DFT results

Task: estimate the r2SCAN+rVV10 result for PdZrSe$_2$S$_2$ (space group P$\bar{3}$m1).
Answer: density 5.20 g/cm³, energy above competing phases 19 meV/atom and cohesive energy 4.70 eV/atom